Simulation summary

When La2SbTe in R-3m is calculated with r2SCAN+rVV10, the density is 6.36 g/cm^3, the decomposition energy ΔE_d (compound minus competing phases) is -5 meV atom⁻¹, the cohesive energy E_c is 5.14 eV atom⁻¹ and the DOS at E_F is 0.45 per eV per atom.
When In2GeTe3 in Immm is calculated with r²SCAN, the median-to-maximum ratio of the plasma frequencies along the three principal axes is 0.79, the α_sol (flat surface) is 40 %, the T_vis (daylight, 10 nm thick film) is 14 %, the −Re(ε)/Im(ε) at a wavelength of 633 nm is 0.00, the reflectance at 633 nm is 58 % and the 633 nm reflectivity contrast between light polarizations is 6 points.
When Ge13Te10S3 in R3 (temperature: 300) is calculated with r2SCAN+rVV10, the maximum directional lattice thermal conductivity at 300 K from the Boltzmann transport equation with r2SCAN is 1.73 W/(m K), the isotope-pure κ_ph at T = 300 K, averaged over directions (BTE, r2SCAN) is 1.45 W/(m K), the r2SCAN BTE 4ph share of heat-carrying phonon scattering at T = 300 K is 7.5 %, the Λ_50 at 300 K (phonon BTE, r2SCAN) is 24.0 nm, the a-axis lattice thermal conductivity at 300 K (r2SCAN, phonon BTE) is 1.73 W/(m K) and the κ_lat,b (300 K, BTE, r2SCAN) is 1.73 W/(m K).
We ran r²SCAN on Mg3AuGa3 in C2/m and found that its r.m.s. velocity on the Fermi surface is 8.63 10⁵ m/s, its plasma energy along the a direction is 3.96 eV, its plasma frequency for light polarized along b is 7.02 eV and its intraband plasma frequency for c-axis polarisation is 4.36 eV.